Simulation summary

DFT (r2SCAN) predicts that cubic strontium cobalt tantalum oxide (Sr2CoTaO6) [Fm-3m] has a lattice constant a of 7.765 Å.